[r2SCAN meta-GGA] Ir in Fm-3m, free-standing 3.95 nm thick (110) film, 29 atomic layers: separation of atomic planes 1 and 2 from the top after relaxation = 1.171 angstrom, separation of atomic planes 2 and 3 from the top after relaxation = 1.439 angstrom, separation of atomic planes 3 and 4 from the top after relaxation = 1.355 angstrom
[r2SCAN meta-GGA] purple plague in Fm-3m, free-standing (111) slab, 0.35 nm thick,, slab of 3 atomic layers cleaved to leave Al 0.87 Å above the underlying Au plane on each face: separation of atomic planes 1 and 2 from the top after relaxation = 0.567 angstrom, separation of atomic planes 2 and 3 from the top after relaxation = 0.567 angstrom
[DFT (PBEsol)] platinum in Fm-3m, free-standing (111) slab, 0.68 nm thick,, 3 atomic planes, ordered array of 7.5 O adatoms per nm² on the upper surface: separation of atomic planes 1 and 2 from the top after relaxation = 2.268 angstrom, separation of atomic planes 2 and 3 from the top after relaxation = 2.287 angstrom
[r2SCAN meta-GGA] tantalum nitride in Fm-3m, free-standing (100) slab, 0.44 nm thick,, 2-layer slab: separation of atomic planes 1 and 2 from the top after relaxation = 2.210 angstrom
[r2SCAN meta-GGA] gold in Fm-3m, free-standing (111) slab, 1.19 nm thick,, 5 atomic planes, ordered array of 6.8 F adatoms per nm² on the upper surface: separation of atomic planes 1 and 2 from the top after relaxation = 2.347 angstrom, separation of atomic planes 2 and 3 from the top after relaxation = 2.375 angstrom, separation of atomic planes 3 and 4 from the top after relaxation = 2.371 angstrom
[r2SCAN meta-GGA] Os2Al3 in I4/mmm, free-standing 1.32 nm thick (110) film, 6 atomic layers: separation of atomic planes 1 and 2 from the top after relaxation = 2.205 angstrom, separation of atomic planes 2 and 3 from the top after relaxation = 2.187 angstrom, separation of atomic planes 3 and 4 from the top after relaxation = 2.201 angstrom